Sc$_3$AlO$_6$ (Cmc2$_1$, No. 36)
functional: r2SCAN
formation energy relative to the convex hull: 73 meV/atom
E$_{coh}$ per atom: 6.92 eV per atom
mass per unit volume: 3.94 g cm⁻³

FeGeP$_6$ (C2/m, No. 12)
functional: r2SCAN
maximum ρλ over the transport axes: 209 ×10⁻¹⁶ Ω m²

Tl$_2$NpW$_3$O$_{12}$ (R$\bar{3}$m, No. 166)
functional: r2SCAN+U
ΔH$_f$: -2.23 eV per atom

Ni$_5$Rh$_2$Cu (I4/mmm, No. 139)
functional: r2SCAN
cell volume per atom: 11.6 A^3/atom

Mg$_2$Pd$_8$As (P4/mmm, No. 123)
functional: r2SCAN
L* value: 82
a* (CIELAB colour): 1
CIE 1976 b* coordinate: 3
C*: 3

V$_4$Cr (R$\bar{3}$m, No. 166)
functional: r2SCAN
mean V Bader volume: 12.4 Å^3
mean Cr Bader volume: 14.9 Å^3

Na$_6$BeS$_4$ (P6$_3$mc, No. 186)
functional: r2SCAN shifted to the HSE06 gap
refractive index in the long-wavelength limit: 1.92
electronic part of the relative permittivity (ε$_{el}$): 3.67
n(589 nm): 1.98
double refraction at long wavelengths: 0.012
birefringence at a wavelength of 589 nm: 0.015
V-number: 18

CsSrMn$_2$I$_8$ (P$\bar{3}$, No. 147)
functional: r2SCAN+U+rVV10
Mn–I nearest-neighbor distance: 2.66 Å
Sr–I nearest-neighbor distance: 3.24 Å
Cs–I nearest-neighbor distance: 4.27 Å